{"compound": "BaAg2Sn2", "space_group": "I4/mmm", "system": "r2SCAN structure", "method": "r2SCAN+SOC + Boltzmann transport with a constant mean free path", "remark": "the same calculation in r2SCAN missed its lab check", "apparent carrier density from the size of the mean Hall coefficient at 295 K [×10²² cm⁻³]": 13.4, "Hall mobility at 295 K per nm of mean free path [cm²/(V s)]": 0.275}
{"compound": "K", "space_group": "Fm-3m, No. 225", "system": "r2SCAN structure", "method": "LAK + Boltzmann transport with a constant mean free path", "remark": "the same calculation in r2SCAN missed its lab check", "apparent carrier density from the size of the mean Hall coefficient at 295 K [×10²² cm⁻³]": 1.30, "Hall mobility at 295 K per nm of mean free path [cm²/(V s)]": 2.09}
{"compound": "LaAuSb", "space_group": "P63/mmc", "system": "r2SCAN structure", "method": "PBEsol + Boltzmann transport with a constant mean free path", "remark": "the same calculation in r2SCAN missed its lab check; without dispersion, so weakly bound layers or chains may lie too far apart; its Fermi surface is small, so slight doping could change this greatly", "apparent carrier density from the size of the mean Hall coefficient at 295 K [×10²² cm⁻³]": 0.0301, "Hall mobility at 295 K per nm of mean free path [cm²/(V s)]": 7.40}
{"compound": "LaMgSi2", "space_group": "I41/amd, No. 141", "system": "r2SCAN structure", "method": "HSE06 + Boltzmann transport with a constant mean free path", "remark": "the same calculation in r2SCAN missed its lab check; so anisotropic that a polycrystal's value can lie far from the mean", "apparent carrier density from the size of the mean Hall coefficient at 295 K [×10²² cm⁻³]": 1.89, "Hall mobility at 295 K per nm of mean free path [cm²/(V s)]": 1.01}
{"compound": "Nb3Ru5B2", "space_group": "P4/mbm", "system": "r2SCAN structure", "method": "LAK + Boltzmann transport with a constant mean free path", "remark": "the same calculation in r2SCAN missed its lab check; so anisotropic that a polycrystal's value can lie far from the mean", "apparent carrier density from the size of the mean Hall coefficient at 295 K [×10²² cm⁻³]": 0.191}
{"compound": "ZrCd", "space_group": "P4/nmm", "system": "r2SCAN structure", "method": "HSE06 + Boltzmann transport with a constant mean free path", "remark": "the same calculation in r2SCAN missed its lab check", "apparent carrier density from the size of the mean Hall coefficient at 295 K [×10²² cm⁻³]": 2.36, "Hall mobility at 295 K per nm of mean free path [cm²/(V s)]": 1.94}
{"compound": "YRuB2", "space_group": "Pnma", "system": "r2SCAN structure, axes b < a < c", "method": "LAK + Boltzmann transport with a constant mean free path", "remark": "the same calculation in r2SCAN missed its lab check", "apparent carrier density from the size of the mean Hall coefficient at 295 K [×10²² cm⁻³]": 1.38, "Hall mobility at 295 K per nm of mean free path [cm²/(V s)]": 2.07}
{"compound": "MoPt2", "space_group": "Immm", "system": "r2SCAN structure, axes a < b < c", "method": "r2SCAN+SOC + Boltzmann transport with a constant mean free path", "remark": "the same calculation in r2SCAN missed its lab check; the lattice has imaginary phonons at 295 K in one or more functionals; so anisotropic that a polycrystal's value can lie far from the mean", "apparent carrier density from the size of the mean Hall coefficient at 295 K [×10²² cm⁻³]": 5.50, "Hall mobility at 295 K per nm of mean free path [cm²/(V s)]": 1.27}
{"compound": "β-LuAlB4", "system": "r2SCAN structure, axes c < a < b", "method": "LAK + Boltzmann transport with a constant mean free path", "remark": "the same calculation in r2SCAN missed its lab check; so anisotropic that a polycrystal's value can lie far from the mean", "apparent carrier density from the size of the mean Hall coefficient at 295 K [×10²² cm⁻³]": 3.52, "Hall mobility at 295 K per nm of mean free path [cm²/(V s)]": 0.818}
{"compound": "L12 PdCu3", "space_group": "Pm-3m", "system": "r2SCAN structure", "method": "LAK + Boltzmann transport with a constant mean free path", "remark": "the same calculation in r2SCAN missed its lab check", "apparent carrier density from the size of the mean Hall coefficient at 295 K [×10²² cm⁻³]": 11.3, "Hall mobility at 295 K per nm of mean free path [cm²/(V s)]": 0.685}
{"compound": "Ca3Au4", "space_group": "R-3, No. 148", "system": "r2SCAN structure", "method": "r2SCAN+SOC + Boltzmann transport with a constant mean free path", "remark": "the same calculation in r2SCAN missed its lab check", "apparent carrier density from the size of the mean Hall coefficient at 295 K [×10²² cm⁻³]": 3.37, "Hall mobility at 295 K per nm of mean free path [cm²/(V s)]": 0.693}
{"compound": "Pt5GaP", "space_group": "P4/mmm, No. 123", "system": "r2SCAN structure", "method": "PBEsol + Boltzmann transport with a constant mean free path", "remark": "the same calculation in r2SCAN missed its lab check; the lattice has imaginary phonons at 295 K in one or more functionals", "apparent carrier density from the size of the mean Hall coefficient at 295 K [×10²² cm⁻³]": 1.47, "Hall mobility at 295 K per nm of mean free path [cm²/(V s)]": 1.14}
{"compound": "Pd3P", "space_group": "Pnma, No. 62", "system": "r2SCAN structure, axes c < a < b", "method": "PBEsol + Boltzmann transport with a constant mean free path", "remark": "the same calculation in r2SCAN missed its lab check", "apparent carrier density from the size of the mean Hall coefficient at 295 K [×10²² cm⁻³]": 14.5, "Hall mobility at 295 K per nm of mean free path [cm²/(V s)]": 0.253}
{"compound": "CaPd2Ge2", "space_group": "I4/mmm, No. 139", "system": "r2SCAN structure", "method": "r2SCAN+SOC + Boltzmann transport with a constant mean free path", "remark": "the same calculation in r2SCAN missed its lab check", "apparent carrier density from the size of the mean Hall coefficient at 295 K [×10²² cm⁻³]": 11.0, "Hall mobility at 295 K per nm of mean free path [cm²/(V s)]": 0.507}
{"compound": "Y5Al3C4", "space_group": "P4/mbm, No. 127", "system": "r2SCAN structure", "method": "PBEsol + Boltzmann transport with a constant mean free path", "remark": "the same calculation in r2SCAN missed its lab check", "apparent carrier density from the size of the mean Hall coefficient at 295 K [×10²² cm⁻³]": 1.57, "Hall mobility at 295 K per nm of mean free path [cm²/(V s)]": 1.31}
{"compound": "Ni6Si2B", "space_group": "P-62m", "system": "r2SCAN structure", "method": "r2SCAN + Boltzmann transport with a constant mean free path", "remark": "this method missed its lab check; so anisotropic that a polycrystal's value can lie far from the mean", "apparent carrier density from the size of the mean Hall coefficient at 295 K [×10²² cm⁻³]": 8.62, "Hall mobility at 295 K per nm of mean free path [cm²/(V s)]": 0.633}
{"compound": "PbTa3S6", "space_group": "P63/mcm, No. 193", "system": "r2SCAN structure", "method": "HSE06 + Boltzmann transport with a constant mean free path", "remark": "the same calculation in r2SCAN missed its lab check; so anisotropic that a polycrystal's value can lie far from the mean", "apparent carrier density from the size of the mean Hall coefficient at 295 K [×10²² cm⁻³]": 0.540, "Hall mobility at 295 K per nm of mean free path [cm²/(V s)]": 2.97}
{"compound": "La2InGe2", "space_group": "P4/mbm, No. 127", "system": "r2SCAN structure", "method": "PBEsol + Boltzmann transport with a constant mean free path", "remark": "the same calculation in r2SCAN missed its lab check; the mean Hall coefficient's sign depends on the scattering that is assumed; so anisotropic that a polycrystal's value can lie far from the mean", "apparent carrier density from the size of the mean Hall coefficient at 295 K [×10²² cm⁻³]": 4.51, "Hall mobility at 295 K per nm of mean free path [cm²/(V s)]": 0.598}
{"compound": "WC-type NbN", "space_group": "P-6m2", "system": "r2SCAN structure", "method": "LAK + Boltzmann transport with a constant mean free path", "remark": "the same calculation in r2SCAN missed its lab check", "apparent carrier density from the size of the mean Hall coefficient at 295 K [×10²² cm⁻³]": 0.0800, "Hall mobility at 295 K per nm of mean free path [cm²/(V s)]": 5.82}
{"compound": "Ni3B", "space_group": "Pnma, No. 62", "system": "r2SCAN structure, axes c < a < b", "method": "PBEsol + Boltzmann transport with a constant mean free path", "remark": "the same calculation in r2SCAN missed its lab check", "apparent carrier density from the size of the mean Hall coefficient at 295 K [×10²² cm⁻³]": 8.67, "Hall mobility at 295 K per nm of mean free path [cm²/(V s)]": 0.683}
{"compound": "LaNi4B", "space_group": "P6/mmm, No. 191", "system": "r2SCAN structure", "method": "HSE06 + Boltzmann transport with a constant mean free path", "remark": "the same calculation in r2SCAN missed its lab check; so anisotropic that a polycrystal's value can lie far from the mean", "apparent carrier density from the size of the mean Hall coefficient at 295 K [×10²² cm⁻³]": 1.53, "Hall mobility at 295 K per nm of mean free path [cm²/(V s)]": 2.25}
{"compound": "Mo3NiB3", "space_group": "Cmcm", "system": "r2SCAN structure, axes a < b < c", "method": "r2SCAN+SOC + Boltzmann transport with a constant mean free path", "remark": "the same calculation in r2SCAN missed its lab check", "apparent carrier density from the size of the mean Hall coefficient at 295 K [×10²² cm⁻³]": 2.81, "Hall mobility at 295 K per nm of mean free path [cm²/(V s)]": 1.50}
{"compound": "BaIrP", "space_group": "P213, No. 198", "system": "r2SCAN structure", "method": "r2SCAN + Boltzmann transport with a constant mean free path", "remark": "this method missed its lab check", "apparent carrier density from the size of the mean Hall coefficient at 295 K [×10²² cm⁻³]": 0.653, "Hall mobility at 295 K per nm of mean free path [cm²/(V s)]": 2.51}
{"compound": "IrSn4", "space_group": "Ccce, No. 68", "system": "r2SCAN structure, axes c < a < b", "method": "r2SCAN + Boltzmann transport with a constant mean free path", "remark": "this method missed its lab check", "apparent carrier density from the size of the mean Hall coefficient at 295 K [×10²² cm⁻³]": 1.18, "Hall mobility at 295 K per nm of mean free path [cm²/(V s)]": 2.71}
{"compound": "TiP-type HfAs", "space_group": "P63/mmc", "system": "r2SCAN structure", "method": "LAK + Boltzmann transport with a constant mean free path", "remark": "the same calculation in r2SCAN missed its lab check", "apparent carrier density from the size of the mean Hall coefficient at 295 K [×10²² cm⁻³]": 0.545, "Hall mobility at 295 K per nm of mean free path [cm²/(V s)]": 4.15}
{"compound": "Mg2Ir5GeB2", "space_group": "P4/mbm, No. 127", "system": "r2SCAN structure", "method": "r2SCAN + Boltzmann transport with a constant mean free path", "remark": "this method missed its lab check; the bands' parts of the mean Hall coefficient nearly cancel, so unequal scattering could change even its sign; so anisotropic that a polycrystal's value can lie far from the mean", "apparent carrier density from the size of the mean Hall coefficient at 295 K [×10²² cm⁻³]": 7.13, "Hall mobility at 295 K per nm of mean free path [cm²/(V s)]": 0.327}
{"compound": "SrAu2", "space_group": "Imma", "system": "r2SCAN structure, axes a < b < c", "method": "HSE06 + Boltzmann transport with a constant mean free path", "remark": "the same calculation in r2SCAN missed its lab check", "apparent carrier density from the size of the mean Hall coefficient at 295 K [×10²² cm⁻³]": 2.01, "Hall mobility at 295 K per nm of mean free path [cm²/(V s)]": 1.64}
{"compound": "Zr2PdH2", "space_group": "I4/mmm, No. 139", "system": "r2SCAN structure", "method": "r2SCAN + Boltzmann transport with a constant mean free path", "remark": "this method missed its lab check; the bands' parts of the mean Hall coefficient nearly cancel, so unequal scattering could change even its sign", "apparent carrier density from the size of the mean Hall coefficient at 295 K [×10²² cm⁻³]": 7.72, "Hall mobility at 295 K per nm of mean free path [cm²/(V s)]": 0.873}
{"compound": "antiperovskite Sc3SnC", "system": "r2SCAN structure", "method": "r2SCAN + Boltzmann transport with a constant mean free path", "remark": "this method missed its lab check", "apparent carrier density from the size of the mean Hall coefficient at 295 K [×10²² cm⁻³]": 1.61, "Hall mobility at 295 K per nm of mean free path [cm²/(V s)]": 1.96}
{"compound": "KRh2As2", "space_group": "I4/mmm, No. 139", "system": "r2SCAN structure", "method": "HSE06 + Boltzmann transport with a constant mean free path", "remark": "the same calculation in r2SCAN missed its lab check; so anisotropic that a polycrystal's value can lie far from the mean", "apparent carrier density from the size of the mean Hall coefficient at 295 K [×10²² cm⁻³]": 0.792, "Hall mobility at 295 K per nm of mean free path [cm²/(V s)]": 2.98}
{"compound": "La5Ru3Al2", "space_group": "I213, No. 199", "system": "r2SCAN structure", "method": "r2SCAN+SOC + Boltzmann transport with a constant mean free path", "remark": "the same calculation in r2SCAN missed its lab check", "apparent carrier density from the size of the mean Hall coefficient at 295 K [×10²² cm⁻³]": 4.58, "Hall mobility at 295 K per nm of mean free path [cm²/(V s)]": 0.432}
{"compound": "CaIn", "space_group": "I4/mmm, No. 139", "system": "r2SCAN structure", "method": "LAK + Boltzmann transport with a constant mean free path", "remark": "the same calculation in r2SCAN missed its lab check; so anisotropic that a polycrystal's value can lie far from the mean", "apparent carrier density from the size of the mean Hall coefficient at 295 K [×10²² cm⁻³]": 2.01, "Hall mobility at 295 K per nm of mean free path [cm²/(V s)]": 1.49}